In1 Sb1(110) slab / r2SCAN / surface formation energy 0.45 J m⁻²